First-principles data

1. Pd₃Mg₇ [Im3̄m, No. 229]: PET-OMat-S (machine-learned potential) formation enthalpy -0.4 eV atom⁻¹